When the oxygen recoil atom in disilicon dinitride oxide (Si₂N₂O) (sinoite structure, axes c < b < a, bonded to 2 Si, 200-atom cell at 0 K, kicked about 3° off the line of one of its bonds, away from that neighbour, 29° from pointing at a bonded neighbour, 99° from the c axis, on a line that passes 0.5 Å from the N atom 2.7 Å ahead) is calculated with r²SCAN molecular dynamics (remark: this method missed its lab check in oxides; from the kinematics of one head-on collision with a free atom), the minimum xenon ion kinetic energy to reach the recoil threshold for any stable defect is 50.9 eV and the minimum incident electron energy to transfer the threshold displacement energy (any surviving defect) is 128 keV.